Formula  Symmetry  Theory  Formation energy per atom [eV atom⁻¹]
orthorhombic K2PtAs2  #63  r²SCAN+rVV10  -0.60